{"compound": "Na2CdSiSe2Te2", "space_group": "C2", "system": "on the lattice of Ag2CdSiSe2Te2", "method": "PBEsol", "frequency of the lowest Γ-point optical mode (negative values denote imaginary frequencies) [cm-1]": 21.47}
{"compound": "SrPbCu2O2S2", "space_group": "P3m1", "method": "r²SCAN+rVV10", "frequency of the lowest Γ-point optical mode (negative values denote imaginary frequencies) [cm-1]": 42.70}
{"compound": "CaRhP", "space_group": "I41md", "method": "PBEsol", "frequency of the lowest Γ-point optical mode (negative values denote imaginary frequencies) [cm-1]": 94.48, "ab-plane electron-phonon resistivity at 300 K [μΩ-cm]": 67.48, "c-axis electron-phonon resistivity at 300 K [μΩ-cm]": 78.74, "electron-phonon coupling strength λ": 0.660, "300 K electron mean free path [nm]": 3.804}
{"compound": "TeSe2", "space_group": "R-3m", "system": "+1% uniaxial strain along [1-100]", "method": "r²SCAN+D3(BJ)", "frequency of the lowest Γ-point optical mode (negative values denote imaginary frequencies) [cm-1]": 71.84}
{"compound": "Ti2Ru3AgAl2", "space_group": "P4/mmm", "method": "PBEsol", "frequency of the lowest Γ-point optical mode (negative values denote imaginary frequencies) [cm-1]": 86.01, "ab-plane electron-phonon resistivity at 300 K [μΩ-cm]": 13.04, "c-axis electron-phonon resistivity at 300 K [μΩ-cm]": 47.11, "electron-phonon coupling strength λ": 0.234, "300 K electron mean free path [nm]": 23.32}
{"compound": "MgSnBr6", "space_group": "R-3", "system": "+3% biaxial strain in the (0001) plane, other dimensions held", "method": "r²SCAN+D3(BJ)", "frequency of the lowest Γ-point optical mode (negative values denote imaginary frequencies) [cm-1]": 54.39, "relative permittivity εr (electronic contribution, averaged over directions)": 4.374, "long-wavelength index of refraction (isotropic average)": 2.091}
{"compound": "kotulskite (palladium monotelluride)", "system": "+0.5% biaxial strain in the (0001) plane", "method": "rev-vdW-DF2", "frequency of the lowest Γ-point optical mode (negative values denote imaginary frequencies) [cm-1]": 81.24}
{"compound": "BaMnSb", "space_group": "P4/nmm", "method": "r²SCAN", "remark": "not the ground state", "frequency of the lowest Γ-point optical mode (negative values denote imaginary frequencies) [cm-1]": 50.80}
{"compound": "ScInBiO2", "space_group": "I4mm", "system": "+2.4% biaxial strain in the (001) plane, other dimensions held", "method": "PBEsol", "frequency of the lowest Γ-point optical mode (negative values denote imaginary frequencies) [cm-1]": -29.36}
{"compound": "HfTi2IrAu2Al3", "space_group": "Amm2", "method": "SevenNet-0 (machine-learned potential)", "frequency of the lowest Γ-point optical mode (negative values denote imaginary frequencies) [cm-1]": 57.87}
{"compound": "rubidium dichloroiodide", "space_group": "R-3m", "method": "PBEsol", "frequency of the lowest Γ-point optical mode (negative values denote imaginary frequencies) [cm-1]": 27.19, "relative permittivity εr (electronic contribution, averaged over directions)": 3.481, "long-wavelength index of refraction (isotropic average)": 1.866, "birefringence (ne − no)": 0.496}
{"compound": "Sr3CuAg2As3", "space_group": "R32", "system": "at 6 GPa", "method": "PET-OMat-S (machine-learned potential)", "frequency of the lowest Γ-point optical mode (negative values denote imaginary frequencies) [cm-1]": 56.14}
{"compound": "Ti2NbIn", "space_group": "P4/mmm", "method": "SOGGA11", "frequency of the lowest Γ-point optical mode (negative values denote imaginary frequencies) [cm-1]": 120.5}
{"compound": "Ba2HgP2", "space_group": "I4/mmm", "method": "r²SCAN", "frequency of the lowest Γ-point optical mode (negative values denote imaginary frequencies) [cm-1]": 40.27}
{"compound": "CsNa2Bi", "space_group": "Fm-3m", "method": "AM05", "frequency of the lowest Γ-point optical mode (negative values denote imaginary frequencies) [cm-1]": 50.58}
{"compound": "ordered Hg0.25Zn0.75S", "space_group": "Cm", "system": "at 1.5 GPa", "method": "HSE06", "frequency of the lowest Γ-point optical mode (negative values denote imaginary frequencies) [cm-1]": 35.08}
{"compound": "ordered BaCaSi0.5Ge0.5Se4", "space_group": "Pm", "method": "PBEsol", "frequency of the lowest Γ-point optical mode (negative values denote imaginary frequencies) [cm-1]": -51.04, "relative permittivity εr (electronic contribution, averaged over directions)": 6.364, "long-wavelength index of refraction (isotropic average)": 2.523}
{"compound": "ordered Ga0.5Al0.5P0.5Sb0.5", "space_group": "P3m1", "method": "PBEsol", "frequency of the lowest Γ-point optical mode (negative values denote imaginary frequencies) [cm-1]": 60.33, "lattice thermal conductivity at 300 K, averaged over x, y and z [W/(m K)]": 25.76, "phonon thermal conductivity perpendicular to the c-axis at 300 K [W/(m K)]": 28.72, "κph ∥ c at 300 K [W/(m K)]": 19.84, "lattice thermal conductivity (κxx + κyy + κzz)/3 at 300 K with one isotope per element [W/(m K)]": 26.20}
{"compound": "SrCu2In5", "space_group": "C2/m", "method": "PBEsol", "frequency of the lowest Γ-point optical mode (negative values denote imaginary frequencies) [cm-1]": 41.36}
{"compound": "1T-VTe2", "space_group": "P-3m1", "system": "-4.5% biaxial strain in the (0001) plane, other dimensions held", "method": "rVV10", "frequency of the lowest Γ-point optical mode (negative values denote imaginary frequencies) [cm-1]": 104.5}
{"compound": "PbGe4C", "space_group": "I-4m2", "system": "at 3 GPa", "method": "HSE06", "frequency of the lowest Γ-point optical mode (negative values denote imaginary frequencies) [cm-1]": 18.46}
{"compound": "SrPbCdO2ICl", "space_group": "Cm", "method": "HSE06", "frequency of the lowest Γ-point optical mode (negative values denote imaginary frequencies) [cm-1]": 49.88}
{"compound": "CsSiTe3", "space_group": "P-1", "method": "r²SCAN", "frequency of the lowest Γ-point optical mode (negative values denote imaginary frequencies) [cm-1]": 34.28}
{"compound": "NbTiRuC", "space_group": "P-6m2", "method": "PET-OMAD-S (machine-learned potential)", "frequency of the lowest Γ-point optical mode (negative values denote imaginary frequencies) [cm-1]": 41.76}